{"formula": "(10-10) surface of AlN with one NH2 group bonded to each outermost aluminum and one hydrogen atom to each outermost nitrogen", "case": "band of the Al-N stretch of NH2 bonded to Al (4 modes per cell) at the reacting site after the step N-H* + N-Hf(NH2)3* → (N)2Hf(NH2)2* + NH3 (earlier: HfCl4 binds at N-H and loses Cl as HCl, then NH3 replaces the grafted group's Cl with NH2, releasing HCl (three times)), 0.9 nm² per periodic cell", "xc": "GGA-PBEsol", "remark": "the product may have lower forms", "mean length of the bonds involved in the stretch [Å]": 1.831}
{"formula": "exposed (100) plane of delta-phase ZnCl2", "case": "reaction Zn* + 2 Cl* + 2 Htfac(g) → Zn vacancy + Zn(tfac)2(g) + 2 HCl(g) (tfac = trifluoroacetylacetonate) at a top Zn atom (originally bonded to 4 Cl), 1.82 nm² slab cell", "xc": "rev-vdW-DF2//r2SCAN+rVV10", "remark": "r2SCAN+rVV10 missed its lab check on which materials etch", "total reaction energy per atom removed [eV]": 2.59}
{"formula": "the reaction SiH2I2* → SiHI2* + H* on Ni/Si-terminated NiSi(111) precovered with 6.9 Cl per nm²", "case": "1.16 nm² cell", "xc": "optB88-vdW//rev-vdW-DF2", "remark": "the same calculation in rev-vdW-DF2 missed its lab check on clean surfaces' barriers; the layer rearranges into a higher form than its reference, and a lower one may exist", "reverse barrier referenced to the products adsorbed separately [eV]": 0.53}
{"formula": "alpha-Al2O3", "sg": "R-3c", "case": "Ca on Al's site next to interstitial Cu, charge +1, spin 1/2, about C1 symmetry, nucleus: O with 4 Al at 1.93 to 2.10 Å and 1 Cu at 2.02 Å, 2.02 Å from the atom with the most spin", "xc": "DD-PBE0 on HSE06 geometries", "isotropic ¹⁷O hyperfine constant A_iso [MHz]": -13.0, "¹⁷O dipolar hyperfine coupling T (A∥ = a_iso + 2T) [MHz]": -6.20, "¹⁷O quadrupolar coupling constant C_Q [MHz]": 1.94, "Voronoi atomic spin population ρ [electrons]": 0.026}
{"formula": "Al2Pt", "sg": "No. 225", "case": "Mn diffusion by exchange with a vacancy, occupying the Al lattice site, associated with a missing Al atom", "xc": "PBEsol on r2SCAN geometries", "remark": "the same calculation in r2SCAN missed its lab check", "E_a for diffusion at constant c_v [eV]": 0.92}
{"formula": "the reaction Hf(N(CH3)2)(NH2)(Cp)* → Hf(N(CH3)2)(Cp)* + NH2* on Hf/N-terminated HfN(100)", "xc": "harmonic transition-state theory on RPBE//rev-vdW-DF2", "decadic logarithm of the forward rate coefficient in s⁻¹ at 200 °C": 3.4, "decadic logarithm of the forward rate coefficient in s⁻¹ at 300 °C": 5.1, "decadic logarithm of the forward rate coefficient in s⁻¹ at 400 °C": 6.4, "log10(k_rev/s⁻¹) at 300 °C, per site at unit coverages": 9.2}
{"formula": "Pt at an Ru site in a-Ru50Ta50", "case": "site-averaged", "xc": "r2SCAN meta-GGA", "remark": "a learned potential made the glass", "Bader effective charge of Pt, positive for electron loss [e]": -1.35, "atoms-in-molecules (AIM) volume of Pt [Å³]": 18.9, "Pt magmom [μB]": 0, "nearest-neighbor distance of Pt [Å]": 2.59}
{"formula": "reactant complex of the gas-phase protolysis Ta((CH3)3CN)(N(CH3)2)3 + CH3CH(CH3)OH → Ta(CH3CH(CH3)O)((CH3)3CN)(N(CH3)2)2 + HN(CH3)2", "case": "spin multiplicity 1", "xc": "ωB97X-D3(BJ)", "distance between the H and N atoms that become bonded in the reaction [Å]": 2.07, "MBO of the H–N bond that forms in the reaction": 0.03}
{"formula": "Si", "case": "Ge(Si)–Pt(Si) pair, net magnetization 1 μB (q = +1), 0 μB (q = 0)", "xc": "HISS", "remark": "the spin is unsure; the pair isn't bound at some charges; the carrier changes its orbital on the way; from an extrapolated curve; such barriers missed their lab check, and real ones can be far lower", "classical thermal barrier for hole capture from the 1D configuration-coordinate model, starting charge state 0 [eV]": 0.21}
{"formula": "SiH3SiH2SiH2* on CH3-precovered Si-terminated t-WSi2(112) (4.8 CH3 per nm²)", "case": "slab cell with a surface area of 1.24 nm²", "xc": "rev-vdW-DF2", "net atoms-in-molecules (AIM) charge of the adsorbate [e]": -0.20, "work function shift upon adsorption [eV]": 0.39, "harmonic ν_max of the adsorbate [cm^-1]": 2153}
{"formula": "CH2CHCHC adsorbate on a Si/Ti-terminated (131) slab of C54-type TiSi2 (bulk axes a < b < c)", "xc": "rev-vdW-DF2", "remark": "this method missed its lab check", "formation energy (reference species: CH4(g), H2(g)) [eV]": 3.30}
{"formula": "S vacancy near the interface of amorphous HfO2 on monolayer WS2", "case": "1.5 Å from interface 1, on the WS2 monolayer side", "xc": "HSE06+D3(BJ)", "remark": "one site in one model; shallow levels aren't counted", "q_stable at E_F = E_V(monolayer WS2) [e]": 0.00, "q_stable (E_F = E_CBM of monolayer WS2) [e]": -1}
{"formula": "low-density a-InGaZnO4 (ρ = 4.75 g/cm³)", "case": "Ga atom (bonded to 4 O; to 5 O without the defect; 2.52 Å from the defect) at an O vacancy (charge +2; the missing O was bonded to 2 Ga and 2 Zn; nearest metals Ga at 1.7 Å, Zn at 2.1 Å, Ga at 2.5 Å, Zn at 2.7 Å and Ga at 3.1 Å)", "xc": "r2SCAN meta-GGA", "remark": "not checked against measurements; a learned potential made the glass; includes a lasting rearrangement of the glass; without the cell's charged background, about 0.2 eV higher per unit of positive charge; with the core hole its sign may differ", "Ga 1s XPS binding energy shift (initial-state approximation) referenced to the mean of all Ga sites in the defect-free film [eV]": 0.19, "change in the atom's initial-state Ga 1s binding energy on introducing the defect [eV]": -0.02}
{"formula": "O at an interstitial site in amorphous In-Ga-Zn oxide (In:Ga:Zn = 1:3:2 at. ratio)", "case": "at a site where it rests at charge 0 as a peroxide ion, with O bonded to Ga at 1.88 Å, Zn at 2.05 Å, and O bonded to Zn at 2.13 Å, In at 2.21 Å, Fermi level at the conduction band minimum, against ½O2", "xc": "DD-PBE0", "remark": "a learned potential made the glass; not checked against measurements, and a related check on crystals missed; one site in one model; includes a lasting rearrangement of the glass", "energy of formation for charge state 0 [eV]": 0.88, "energy of formation for charge state -2 [eV]": -2.30}
{"formula": "a-GaZnO (Ga:Zn = 1:2)", "case": "Ga atom (neighbours O at 1.85, 1.92, 1.94, 2.05 and 2.08 Å; nearest metal Ga at 2.79 Å; 5.01 Å from the defect) at an O vacancy holding one H (charge 0; as H on metal; the missing O was bonded to 4 Zn; nearest metals Zn at 1.5 Å, Zn at 1.6 Å, Zn at 1.8 Å, Zn at 2.4 Å and Zn at 3.5 Å)", "xc": "r2SCAN meta-GGA", "remark": "a learned potential made the glass; this form is never the stable one in HSE06", "s contribution to the local spin moment in the PAW sphere [electrons]": 0.002, "p-electron spin moment of the atom within its PAW sphere [electrons]": 0.002, "d-orbital spin population in the atom's PAW sphere [electrons]": 0.001}
{"formula": "adlayer of acac on Al/Cu-terminated θ-CuAl2(101)", "case": "1.41 nm² cell, acac: acetylacetonate", "xc": "rev-vdW-DF2", "remark": "the surface itself rearranges", "work function at a coverage of 4.3 per nm² [eV]": 2.95, "average QTAIM (Bader) charge per adsorbate at 4.3 nm⁻² [e]": -1.00}